DFT results

Co<sub>2</sub>Pd<sub>3</sub>Fe<sub>4</sub> in C2/m, monoclinic / GGA-PBEsol / mean density of states in a window of roughly ±0.2 eV centred on E<sub>F</sub>: 0.943 states/eV per atom / degree of spin polarisation around E<sub>F</sub>: -67.31 % / maximum spin magnetic moment on a single atom: 2.770 μB